{"formula": "cubic Y₂O₃", "sg": "No. 206", "case": "Ti_Y, q = 0, S = 1/2, 6-fold coordinated Y site with a mean O–Y distance of 2.28 Å, approximate S₆ symmetry", "xc": "r2SCAN on HSE06 geometries", "combined contribution of all oxygen atoms to the net spin magnetisation [electrons]": 0.08, "combined contribution of all titanium atoms to the net spin magnetisation [electrons]": 0.90, "combined contribution of all yttrium atoms to the net spin magnetisation [electrons]": 0.01}
{"formula": "β-Ga₂O₃", "case": "V_O-Be_Ga, charge 0, spin 1/2, on the Ga site with 4 O at a mean 1.84 Å and the O site with 3 Ga at a mean 1.91 Å, about Cs symmetry, nucleus: O with 4 Ga at 1.88 to 2.07 Å, 2.06 Å from the atom with the most spin", "xc": "HSE", "remark": "this charge is never the stable one", "¹⁷O principal hyperfine coupling constant (smallest in magnitude) [MHz]": -134, "¹⁷O HFC principal value Aii (second largest in magnitude) [MHz]": -135, "¹⁷O principal hyperfine coupling constant (largest in magnitude) [MHz]": -163, "core contribution to the ¹⁷O Fermi contact term [MHz]": 4.81}
{"formula": "Ge monovacancy near the interface between SiO₂ and Ge(001)", "case": "7.7 Å into Ge from interface 1, 4-fold Ge-coordinated site", "xc": "HSE", "remark": "one site in one model", "total spin magnetic moment (q = +1) [μB]": 1, "nearest Ge–Ge spacing across the vacancy for q = +1 [angstrom]": 3.54, "maximum Hirshfeld spin moment on a single atom (Ge), charge state +1 [μB]": 0.32}
{"formula": "anatase (TiO₂)", "case": "V_Ti, μ_tot(q = -3) = 1 μB, μ_tot(q = -4) = 0 μB", "xc": "HSE", "remark": "one charge is never the lowest (negative U); from an extrapolated curve; such barriers missed their lab check, and real ones can be far lower", "Marcus barrier for electron capture in charge state -3 [eV]": 0.19}
{"formula": "4H-SiC", "sg": "P63mc", "case": "Be on Si's site next to Be on Si's site, 4H polytype, charge -1, spin 1/2, on the hexagonal site of Si and the hexagonal site of Si, about C1 symmetry, nucleus: C with 1 Be at 1.80 Å and 3 Si at 1.84 to 1.86 Å, 3.21 Å from the atom with the most spin", "xc": "r2SCAN on HSE06 geometries", "site spin magnetisation (Voronoi-cell integration) [electrons]": 0.068}
{"formula": "gaseous W(tBu)Cl5", "case": "name: (tert-butyl)pentachlorotungsten", "xc": "G0W0@ωB97X-D3(BJ)//ωB97X-D3(BJ)", "remark": "not checked against measurements", "BE of occupied level 13 (levels counted from the highest, degeneracies grouped) [eV]": 14.3, "BE of occupied level 14 (levels counted from the highest, degeneracies grouped) [eV]": 14.4, "BE of occupied level 15 (levels counted from the highest, degeneracies grouped) [eV]": 15.1, "BE of occupied level 16 (levels counted from the highest, degeneracies grouped) [eV]": 15.5, "BE of occupied level 17 (levels counted from the highest, degeneracies grouped) [eV]": 15.9, "BE of occupied level 18 (levels counted from the highest, degeneracies grouped) [eV]": 16.3}
{"formula": "polar Pca2₁ phase of ZrO₂ with 6.25 cat.% Lu and compensating vacancies on 1.56% of O sites", "case": "(001) thin film, -2% epitaxial strain, one Zr₃₀Lu₂O₆₃ SQS supercell, lowest unconstrained path found for ferroelectric switching of 32 f.u.", "xc": "LDA", "remark": "not checked against measurements", "transition-state energy for polarization switching, relative to the initial polar state [meV per formula unit]": 16.8}
{"formula": "a-SiO₂ with F coverage of 4.1 nm⁻²", "case": "reacted Mo(NMe2)4 (inserted into a surface Si-O bond), adsorbed at an areal density of 0.69/nm²", "xc": "r2SCAN on r2SCAN+rVV10 geometries", "remark": "one small patch, and a learned potential made the glass; the surface is metastable, as it has a lower form; other products may be lower", "change in the vacuum energy level from the adsorbate-free to the adsorbate-covered surface [eV]": -0.68}
{"formula": "rutile SnO2", "sg": "P42/mnm", "case": "C on O's site, net spin 0 μB at charge +6 and 1 μB at charge +5", "xc": "DD-r2SCAN", "remark": "it has rearranged away from the named sites; the same atoms are lower as another defect; one charge is never the lowest (negative U); an unsure charge correction; such values missed their lab check", "relaxation energy in charge state +6, from the equilibrium geometry of charge state +5 [eV]": 1.02, "SHR in charge state +6, from the geometry of charge state +5": 36, "energy of the effective phonon mode at charge +6, 1D configuration coordinate for the +6/+5 transition [meV]": 23, "energy of the effective phonon mode at charge +5, 1D configuration coordinate for the +6/+5 transition [meV]": 21, "PL FWHM (0 K, hole capture, initial charge +5) [eV]": 0.48}
{"formula": "Ru(10-10) with 6.5 Cl per nm² on its terrace", "case": "etch step *RuCl3 + *Cl → RuCl4(g) (the Ru is an adatom, and takes Cl from the terrace), 0.92 nm² cell", "xc": "r2SCAN+rVV10", "remark": "not checked against measurements; a structure isn't fully relaxed; r2SCAN+rVV10's magnetism here may be an artefact; the open-shell product is less sure", "overall reaction energy to the desorbed products [eV]": 5.77, "desorption energy of the product molecule [eV]": 5.66}
{"formula": "the aqueous cleavage of the Si-Ge bond of SiH2(OH)-GeH3 (a cluster model of SiGe) by F⁻", "case": "3 further explicit waters, etchant at 1 mol/L, associative path", "xc": "DLPNO-CCSD(T)/CBS//B3LYP-D4 plus ωB97M-V/SMD solvation", "remark": "this method missed its lab check; rough, as its top isn't a saddle; ωB97M-V's barriers for Ge and SiGe are far above those from measured etch rates", "effective activation Gibbs energy at 25 °C (maximum rise above the lowest preceding minimum, reactants included) [kJ mol⁻¹]": 35.4, "log10(k_Eyring/s⁻¹) per bond at 25 °C with 1 mol/L etchant": 6.6}
{"formula": "InGaZnO₄", "case": "primary knock-on oxygen atom, layered, Ga/Zn-ordered structure, axes b < a < c, bonded to 2 Ga and 2 Zn, 182-atom cell at 0 K, kicked about 3° off the line of one of its bonds, towards that neighbour, 3° from pointing at a bonded neighbour, 82° from the c axis, on a line that passes 0.1 Å from the Ga atom 1.9 Å ahead, one trajectory after a recoil of 35.7 eV", "xc": "r2SCAN molecular dynamics", "remark": "may be off, as a trajectory didn't conserve energy well", "PE at 312.73 fs, referenced to the perfect lattice [eV]": 15.34, "PE at 470.23 fs, referenced to the perfect lattice [eV]": 13.90, "PE at 702.72 fs, referenced to the perfect lattice [eV]": 10.73}
{"formula": "Rh(C2H4)2(acac) adsorbed on Rh(111) precovered with 7.6 CO per nm²", "case": "1.57 nm² cell, acac: acetylacetonate", "xc": "optB88-vdW//rev-vdW-DF2", "remark": "the same calculation in rev-vdW-DF2 missed its lab check on clean surfaces; it may split as it lands", "change in E_ads with respect to the pristine surface (positive = less strongly bound) [eV]": 0.63}
{"formula": "monoclinic HfO₂", "case": "Irᵢ, μ_tot(q = +1) = 0 μB, μ_tot(q = 0) = 1 μB", "xc": "HSE06 + one-dimensional multiphonon theory", "remark": "one charge is never the lowest (negative U); the carrier changes its orbital on the way; from an extrapolated curve; such values missed their lab check badly, and real capture can be far faster", "direct multiphonon electron capture cross-section at 150 K, charge state +1 [cm²]": 1.8e-15}
{"formula": "gas-phase dissociative electron attachment e⁻ + ScCp2(SH) → ScCp2 + SH⁻", "xc": "PBE0-D3(BJ)//ωB97X-D3(BJ)", "remark": "not checked against measurements", "Eth (thermochemical, 0 K) [eV]": 1.59}
{"formula": "amorphous oxide of Ga and Zn in the atomic ratio 1:1", "case": "O atom (of a hydroxyl; neighbours Ga at 1.89 Å (which has 4 O), Ga at 2.15 Å (5 O); H at 0.999 Å; 1.0 Å from the defect) at interstitial H (charge +1; as a hydroxyl; nearest metals Ga at 2.4 Å, Zn at 2.6 Å, Zn at 2.6 Å, Ga at 2.6 Å and Zn at 2.7 Å), convolved with a 1 eV broadening function, energies calibrated on the observed peak of ZnO", "xc": "r2SCAN with half a core hole", "remark": "such values missed their lab check; a learned potential made the glass", "O K-edge XANES onset energy at σ = 0.25 Mb [eV]": 533.19, "centroid energy of the O K-edge absorption spectrum between 528 and 548 eV [eV]": 540.31, "photon energy of the 1st of 2 absorption maxima at the oxygen K edge [eV]": 536.3, "O K-edge NEXAFS peak energy (2nd peak out of 2) [eV]": 540.9}
{"formula": "amorphous In-Ga-Zn-O (In:Ga:Zn = 4:2:3)", "case": "In atom (neighbours O at 2.09, 2.10, 2.11, 2.13 and 2.21 Å; nearest metal Zn at 2.97 Å; 5.12 Å from the defect) at an O vacancy holding one H (charge 0; as H on metal; the missing O was bonded to 1 In, 1 Ga and 2 Zn; nearest metals Zn at 1.8 Å, Ga at 1.9 Å, Zn at 2.1 Å, In at 2.6 Å and Zn at 3.3 Å)", "xc": "HSE06 on r2SCAN geometries", "remark": "not checked against measurements; a learned potential made the glass; it may ionize in a larger cell; this method's Ga and In couplings were 30 to 70% too small in two measured radicals; the isotropic part lacks core polarization; this form is never the stable one in HSE06", "A_iso(¹¹⁵In) [MHz]": 204, "¹¹⁵In hyperfine coupling tensor principal component (smallest in magnitude) [MHz]": 202, "second-strongest principal hyperfine coupling to the indium-115 nucleus [MHz]": 202, "¹¹⁵In hyperfine coupling tensor principal component (largest in magnitude) [MHz]": 209}
{"formula": "(2×1) Ge(100) with H on every dimer atom, one each, after 4.7 nm⁻² of the H is displaced by Cl", "case": "removal of one surface atom as GeCl2(g), simulation cell with a 1.28 nm² cross-section parallel to the surface", "xc": "RPBE//r2SCAN+rVV10", "remark": "not checked against measurements; an upper bound", "lowest-energy removal cost among the sites examined, any ligands taken off the surface [eV]": 1.93}
{"formula": "third transition state in the aqueous cleavage of the In-O bond of In(OH)2(H2O)-OSi(OH)3 (a cluster model of a silicate of In) by HF2⁻", "case": "3 further explicit waters, etchant at 1 mol/L, a path on which the metal first binds the new group; at this point: 2 H transfers", "xc": "ωB97M-V/SMD//B3LYP-D4", "WBI of the In–O bond to the leaving group": 0.31, "IAO partial charge of the central In [e]": 1.58, "IAO charge on the leaving O [e]": -0.98}
{"formula": "Ni3Si", "sg": "Pm-3m", "case": "cleavage on the (111) plane, L12 structure, cut between atomic planes 2.00 Å apart, with Ni and Si outermost on both sides", "xc": "r²SCAN", "remark": "r2SCAN probably overstates the clean faces' magnetism", "unrelaxed E_sep (opening δ = 0.15 Å) [J/m²]": 0.175, "unrelaxed E_sep (opening δ = 0.3 Å) [J/m²]": 0.574, "unrelaxed E_sep (opening δ = 0.45 Å) [J/m²]": 1.056, "unrelaxed E_sep (opening δ = 0.6 Å) [J/m²]": 1.541, "unrelaxed E_sep (opening δ = 0.8 Å) [J/m²]": 2.127, "unrelaxed E_sep (opening δ = 1.05 Å) [J/m²]": 2.719}
{"formula": "substitutional Cl on the O site in amorphous In-Ga-O (In:Ga = 3:1)", "xc": "DD-PBE0", "remark": "a learned potential made the glass; not checked against measurements", "site-to-site standard deviation of the oxygen vacancy filling energy (from ½Cl₂, charge +2 → +1, EF at the conduction band minimum) [eV]": 0.61}
{"formula": "α-Al2O3", "sg": "R-3c", "case": "Cl on O's site next to F on O's site, charge +1, spin 1/2, about C1 symmetry, nucleus: Cl with 4 Al at 2.17 to 2.30 Å, part of the defect, 3.86 Å from the atom with the most spin", "xc": "HSE", "remark": "this charge is never the stable one; the isotropic part lacks core polarization; in a test radical the isotropic part was over 25% off the all-electron value", "smallest-magnitude principal value of the ³⁵Cl hyperfine tensor [MHz]": 37.0, "chlorine-35 hyperfine interaction principal value of second-largest magnitude [MHz]": 37.2, "³⁵Cl principal hyperfine coupling constant of largest magnitude [MHz]": 41.0}
{"formula": "amorphous oxide of In and Zn in the atomic ratio 5:1", "case": "Zn atom (bonded to 4 O at 1.91 to 2.01 Å), pristine, quenched model 6", "xc": "r²SCAN", "remark": "such values missed their lab check; a learned potential made the glass", "C_Q(⁶⁷Zn) [MHz]": 18.6, "asymmetry parameter η of the electric field gradient tensor": 0.33}
{"formula": "C-type La₂O₃", "case": "Ca_La, 24d site, 6-fold O coordination, mean distance 2.45 Å", "xc": "r²SCAN", "Bader charge of the Ca atom in charge state +1 [e]": 1.57, "Bader charge of the Ca atom in charge state -1 [e]": 1.59}
{"formula": "amorphous oxide of Ga and Zn in the atomic ratio 5:1", "case": "O atom (bonded to 2 Ga and 1 Zn; 3.99 Å from the defect) at interstitial H (charge +1; as a hydroxyl; nearest metals Ga at 2.4 Å, Zn at 2.6 Å, Ga at 2.6 Å, Zn at 3.1 Å and Ga at 3.1 Å)", "xc": "LAK on r2SCAN geometries", "remark": "such values missed their lab check; a learned potential made the glass; includes a lasting rearrangement of the glass", "¹⁷O NMR quadrupolar coupling parameter C_Q [MHz]": 6.11}
{"formula": "clean wurtzite ZnO(101̄0)", "case": "ordered monolayer of the amine C4H11N (R-NH2 → RNH2*, R = butyl), 3-molecule cell, 4.47 molecules/nm²", "xc": "rev-vdW-DF2", "remark": "not checked against measurements", "ΔE_rxn per molecule (vs uncoated surface + gas, negative if favourable) [eV]": -1.53, "ΔE_rxn per unit area (vs uncoated surface + gas, negative if exothermic) [eV/nm²]": -6.8}
{"formula": "4-atom Bi cluster on a free-standing MoS₂ monolayer with 1/16 of the top-layer S atoms removed", "case": "lowest-energy geometry found, no chemical reaction with the support", "xc": "HSE06+D3(BJ)//r2SCAN+rVV10", "remark": "the same calculation in r2SCAN+rVV10 missed its lab check; each separated part has a vacancy of its own", "island binding energy per atom with respect to well-separated adatoms (> 0 if bound) [eV]": -0.99, "E_frag (2 + 2 atoms, fragments adsorbed) [eV]": 0.74}
{"formula": "amorphous oxide of In and Ga in the atomic ratio 2:1", "case": "O atom (bonded to 2 In and 1 Ga; 2.58 Å from the defect) at interstitial H (charge +1; as a hydroxyl; nearest metals In at 2.5 Å, In at 2.6 Å, In at 2.7 Å, In at 2.7 Å and Ga at 3.2 Å)", "xc": "HSE06 on r2SCAN geometries", "remark": "such values missed their lab check; a learned potential made the glass", "¹⁷O NMR quadrupolar coupling parameter C_Q [MHz]": 4.53}
{"formula": "elementary step CHCHCCHCO* + * → CHCHCCHC* + O* on Ir(100)", "xc": "RPBE//rev-vdW-DF2", "remark": "not checked against measurements", "reaction energy E_rxn, non-interacting separate adsorbates [eV]": 0.39}
{"formula": "(2×1) Si(100) with Br on every dimer atom, one each, after 5.1 nm⁻² of the Br is displaced by F", "case": "removal of one surface atom as SiF(g), simulation cell with a 1.18 nm² cross-section parallel to the surface", "xc": "HSE06//r2SCAN+rVV10", "remark": "not checked against measurements; an upper bound", "lowest-energy removal cost among the sites examined, any ligands taken off the surface [eV]": 5.95}
{"formula": "amorphous In-Ga-Zn-O (In:Ga:Zn = 2:3:1)", "case": "O atom (bonded to 1 In and 2 Ga; 2.59 Å from the defect) at interstitial H (charge -1; as H on metal; nearest metals Ga at 1.7 Å, Zn at 1.8 Å, Ga at 2.7 Å, Ga at 3.1 Å and In at 3.2 Å)", "xc": "LAK on r2SCAN geometries", "remark": "such values missed their lab check; a learned potential made the glass; usually not the lowest form at this charge", "¹⁷O NMR quadrupolar coupling parameter C_Q [MHz]": 4.65}
{"formula": "amorphous SiOₓ with x = 1.75 (modelled as Si40O70)", "case": "reaction Si-O + H2 → Si-H + H-O of one molecule with one Si-O bond, at one 1.65 Å bond picked for a low transition state, with the attacked Si bonded to 2 O and 2 Si, and the leaving O to 2 Si at an angle of 146° to the bond", "xc": "PBE0-D3(BJ) on r2SCAN+rVV10 geometries", "remark": "barely checked against measurements; the glass is a bond-switching model; probably about 0.2 eV too low, to judge by coupled cluster on molecules", "TS energy (relative to the isolated molecule and bare glass) [eV]": 1.75, "reaction barrier measured from the molecule's most stable state beside the bond [eV]": 1.86}